rev-vdW-DF2 run on dissociation of adsorbed AlHF₂ into adsorbed AlHF and F on Ir(111) (remark: the barrier may be too low, as DFT didn't follow the whole path; the barrier may be far too high, as the path may not begin at the reactant's lowest pose) finished: aluminum-fluorine distance in the activated complex (bond being broken) = 2.92 Å, TS imaginary mode frequency with a frozen slab (absolute value) = 96 cm⁻¹, total net Bader charge of the adsorbed species in the TS geometry = 0.14 e, E_ZPE(TS) − E_ZPE(IS) = -0.04 eV
rev-vdW-DF2 run on dissociation of adsorbed AlH₂F into adsorbed AlH₂ and F on Mo(110) finished: aluminum-fluorine distance in the activated complex (bond being broken) = 2.92 Å, TS imaginary mode frequency with a frozen slab (absolute value) = 70 cm⁻¹, total net Bader charge of the adsorbed species in the TS geometry = -0.57 e, E_ZPE(TS) − E_ZPE(IS) = -0.03 eV
rev-vdW-DF2 run on elementary step AlF₂* → AlF* + F* at the Al/Rh-terminated (110) surface of RhAl finished: aluminum-fluorine distance in the activated complex (bond being broken) = 2.54 Å, TS imaginary mode frequency with a frozen slab (absolute value) = 134 cm⁻¹, total net Bader charge of the adsorbed species in the TS geometry = 0.03 e, E_ZPE(TS) − E_ZPE(IS) = -0.02 eV
rev-vdW-DF2 run on the reaction Al(CH3)F2* → Al(CH3)F* + F* on Rh(111) (remark: the saddle has no imaginary mode on a rigid slab) finished: aluminum-fluorine distance in the activated complex (bond being broken) = 2.87 Å, total net Bader charge of the adsorbed species in the TS geometry = 0.06 e, E_ZPE(TS) − E_ZPE(IS) = -0.04 eV
rev-vdW-DF2 run on elementary step Al(CH₃)ClF* → Al(CH₃)Cl* + F* on the Al-terminated (110) surface of γ-TiAl finished: aluminum-fluorine distance in the activated complex (bond being broken) = 3.22 Å, TS imaginary mode frequency with a frozen slab (absolute value) = 112 cm⁻¹, total net Bader charge of the adsorbed species in the TS geometry = -1.49 e, E_ZPE(TS) − E_ZPE(IS) = -0.02 eV
rev-vdW-DF2 run on Al(N(CH₃)₂)F* → Al(N(CH₃)₂)* + F* on the Al/Ni-terminated NiAl(110) surface finished: aluminum-fluorine distance in the activated complex (bond being broken) = 2.73 Å, TS imaginary mode frequency with a frozen slab (absolute value) = 78 cm⁻¹, total net Bader charge of the adsorbed species in the TS geometry = 0.01 e, E_ZPE(TS) − E_ZPE(IS) = -0.04 eV
rev-vdW-DF2 run on Al(C₂H₅)F₂(ads) → Al(C₂H₅)F(ads) + F(ads) on Al-terminated Al₃Ta(110) finished: aluminum-fluorine distance in the activated complex (bond being broken) = 2.64 Å, TS imaginary mode frequency with a frozen slab (absolute value) = 105 cm⁻¹, E_ZPE(TS) − E_ZPE(IS) = -0.02 eV